r²SCAN predicts that AcScIrO6 (space group No. 149) has a calculated VBM–CBM gap of 0.96 eV.
r²SCAN gives Ca3Au3Ga2 (space group Cmcm) an unscreened plasma energy of the conduction electrons of 3.12 eV, a minimum unscreened plasma energy over polarizations of 2.08 eV, an energy of the lowest plasmon mode of 11.21 eV, a plasmonic figure of merit −ε′/ε″ at 633 nm of 0.53, a solar energy absorption of an opaque layer of 36 % and a T_vis of a 10 nm film of 32 %.
r²SCAN gives Heusler DyCu2In an intensity reflection coefficient at 450 nm of 42 %, an intensity reflection coefficient at 550 nm of 52 %, an intensity reflection coefficient at 633 nm of 47 % and an intensity reflection coefficient at 650 nm of 47 %.
r²SCAN+rVV10 gives BaLu2Te4 (space group No. 62) a formation energy of -1.75 eV per atom.
r²SCAN gives U3Co4Ge7 (space group No. 139) a ⟨V_Bader⟩(U) of 19.9 Å3, a ⟨V_Bader⟩(Co) of 13.2 Å3 and a ⟨V_Bader⟩(Ge) of 17.4 Å3.
r²SCAN predicts that RbPO2F2 (space group Pnma) has an elastic stiffness C11 of 22.4 GPa, an elastic stiffness C12 of 18.1 GPa, an elastic stiffness C13 of 10.3 GPa, an elastic stiffness C22 of 41.4 GPa, an elastic stiffness C23 of 18.3 GPa and an elastic stiffness C33 of 26.0 GPa.
r²SCAN gives BaMg6In6 (space group No. 71) an unscreened plasma energy of the conduction electrons of 4.59 eV, a minimum unscreened plasma energy over polarizations of 4.00 eV, an energy of the lowest plasmon mode of 10.94 eV, a plasmonic figure of merit −ε′/ε″ at 633 nm of 0.60, a solar energy absorption of an opaque layer of 25 % and a T_vis of a 10 nm film of 15 %.
r²SCAN+rVV10 gives Cs2CeBi2Se6 (space group No. 12) a calculated smallest valence-to-conduction band separation at the same k-point of 0.94 eV and a calculated band gap with SOC of 0.85 eV.